{"compound": "Sn2Si3", "space_group": "R-3m", "method": "r2SCAN+rVV10", "volume per atom [Å^3/atom]": 25.5}
{"compound": "B5P3AsSb", "space_group": "R3m", "method": "r2SCAN", "directionally averaged hole effective mass (harmonic mean) [m₀]": 0.318}
{"compound": "TiAu2Cu", "space_group": "P4/mmm", "method": "PBEsol", "lowest Γ-point phonon frequency excluding acoustic modes (imaginary reported as negative) [cm-1]": 83.16}
{"compound": "InBiTe2", "space_group": "R3m", "method": "PBEsol", "E_f [eV/atom]": -0.19}
{"compound": "Hf3Ti3In2", "space_group": "C222", "method": "WC", "volume per atom [Å^3/atom]": 19.4}
{"compound": "GeSi3", "space_group": "I-42d", "method": "GFN1-xTB (tight binding)", "computed bandgap [eV]": 0.37}
{"compound": "Ba2MgSb2", "space_group": "Cmc21", "method": "AK13", "CBM effective mass [m₀]": 0.46}
{"compound": "ScNbMoGa", "space_group": "P4mm", "system": "+1% biaxial strain in the (110) plane", "method": "HSE06", "volume per atom [Å^3/atom]": 17.7}